Computed values

| Crystal | Symmetry | Method | Remark | Result | lab value |
|---|---|---|---|---|---|
| InAuS2 | R-3m | HSE | - | calculated least direct gap 2.06 eV; calculated band gap with spin-orbit coupling 1.81 eV; calculated least direct gap with spin-orbit coupling 1.95 eV | - |
| Rb4Ga2S5 | P-1 | r²SCAN+rVV10 | - | calculated least direct gap 3.16 eV | - |
| BeCd3Se4 | P-43m | HSE | - | calculated least direct gap 2.12 eV; calculated band gap with spin-orbit coupling 1.98 eV; calculated least direct gap with spin-orbit coupling 1.98 eV | - |
| C10H8N6O7 | P-1 | r²SCAN+rVV10 | - | calculated least direct gap 2.19 eV | - |
| Ca2CuO2Cl2 | I4/mmm | HSE | - | calculated least direct gap 3.74 eV | - |
| MgSe | I4/m | HSE | - | calculated least direct gap 3.75 eV; calculated band gap with spin-orbit coupling 3.69 eV | MgSe (zinc blende, F-43m): band gap = 4.05 eV (300 K) |
| ScKFr2Cl6 | Fm-3m | HSE | - | calculated least direct gap 5.70 eV; calculated band gap with spin-orbit coupling 5.67 eV; calculated least direct gap with spin-orbit coupling 5.69 eV | - |
| SrGeAs2 | I-42d | HSE | - | calculated least direct gap 1.08 eV; calculated band gap with spin-orbit coupling 0.68 eV | - |
| RuAlF6 | R-3 | HSE | - | calculated least direct gap 2.87 eV | - |
| C10H6Te2 | P-1 | HSE | - | calculated least direct gap 2.72 eV; calculated band gap with spin-orbit coupling 2.61 eV; calculated least direct gap with spin-orbit coupling 2.72 eV | - |
| BaTb2NiO5 | Immm | HSE | 4f levels left out | calculated least direct gap 3.82 eV | - |
| Cs6H2Br3Cl | C2/m | HSE | - | calculated least direct gap 4.36 eV; calculated band gap with spin-orbit coupling 4.36 eV | - |
| Sn2Cd2K3Rb | Pm | HSE | - | calculated least direct gap 0.67 eV; calculated band gap with spin-orbit coupling 0.35 eV; calculated least direct gap with spin-orbit coupling 0.68 eV | - |
| InK6F12 | R-3 | HSE | - | calculated least direct gap 3.48 eV | - |
| Ti3Sb2(PO4)6 | R3 | r²SCAN | - | calculated least direct gap 2.78 eV; calculated band gap with spin-orbit coupling 2.76 eV | - |
| AgSr2N | R3m | HSE | - | calculated least direct gap 0.98 eV; calculated band gap with spin-orbit coupling 0.22 eV | - |
| VKSbI6 | P312 | HSE | - | calculated least direct gap 2.77 eV; calculated band gap with spin-orbit coupling 2.41 eV | - |
| Sr3AsN | P21/m | HSE | - | calculated least direct gap 1.18 eV; calculated band gap with spin-orbit coupling 1.12 eV | - |
| C28H34N8O4Se2 | P-1 | r²SCAN+rVV10 | - | calculated least direct gap 2.50 eV | - |
| V2Cr2OF6 | Fd-3m | HSE | - | calculated least direct gap 2.16 eV | - |
| K5SbO5 | C2 | HSE | - | calculated least direct gap 3.10 eV; calculated band gap with spin-orbit coupling 2.86 eV; calculated least direct gap with spin-orbit coupling 3.10 eV | - |
| TlCs2Cl3 | R-3c | HSE | - | calculated least direct gap 4.61 eV; calculated band gap with spin-orbit coupling 3.94 eV; calculated least direct gap with spin-orbit coupling 3.94 eV | - |
| VZnEu2O2Se2 | P3m1 | HSE | - | calculated least direct gap 1.12 eV | - |
| PdHo2BaO5 | P4/mbm | GW (G₀W₀@r²SCAN) | 4f levels left out | calculated least direct gap 4.20 eV; quasiparticle weight at valence top 0.76; quasiparticle weight at conduction bottom 0.77 | - |